Computed values

An ordered monolayer of the amine C8H19N (R-NH2 → RNH2*, R = octyl) on clean ZrN(100) (3.82 molecules per nm², 2 per cell) was studied in rev-vdW-DF2 (remark: this kind of calculation missed its lab check), where its monolayer height, measured from the uncoated surface's highest atom to the molecules' highest atom with H omitted equals 8.9 Å. A Fe interstitial defect in β-Ga2O3 (charge +3, 5 unpaired electrons, no free-carrier scattering, 1e20 defects/cm³, axes b < c < a) was studied in HSE06 (partly with r2SCAN force constants) + T-matrix and Boltzmann transport (remark: the same calculation in r2SCAN missed its lab check on dopants that give free carriers; the defect's scattering is probably a little low; leaves out scattering by the defect's spin or reorientation; rough, as a distortion around the defect is nearly unstable), where its a-axis phonon thermal conductivity at 300 K equals 8.40 W/(m·K), its lattice thermal conductivity along the b axis at 300 K equals 12.3 W/(m·K) and its κ_ph (⊥ ab, T = 300 K) equals 11.2 W/(m·K). threefold-coordinated Si with back bonds to one Ge, one O and one Si near the interface of HfO2/SiO2 on Si-strained Si0.5Ge0.5(001) (0.4 Å into the Si0.5Ge0.5 from interface 4, the lower (001) face of Si0.5Ge0.5 against SiO2, total charge 0, reaction: Si-H + H2O → Si-OH + H2) was studied in RPBE (remark: one path at one site in one model; the products have a lower arrangement; not checked against measurements), where its final-state energy E_FS measured from the neutral passivated site and gas-phase H2O at infinite separation equals 0.25 eV. An O atom (bonded to 3 In and 1 Ga; 2.72 Å from the defect) at an O vacancy holding two H (charge +2; as one H on metal and a hydroxyl; the missing O was bonded to 2 In and 1 Ga; nearest metals In at 2.0 Å, In at 2.1 Å, Ga at 2.8 Å, Ga at 3.0 Å and Ga at 3.4 Å) in amorphous In-Ga-Zn-O (In:Ga:Zn = 3:2:1) was studied in r²SCAN (remark: such values missed their lab check; a learned potential made the glass; the sign means little, as η is near 1), where its C_Q (e²qQ/h) of ¹⁷O equals 1.22 MHz and its electric field gradient asymmetry parameter equals 0.90.